BeMoLiB3 [P3m1, No. 156] / r²SCAN / theoretical band gap 0.05 eV
ThBaN2 [P6_3/mmc, No. 194] / HSE / theoretical band gap 1.23 eV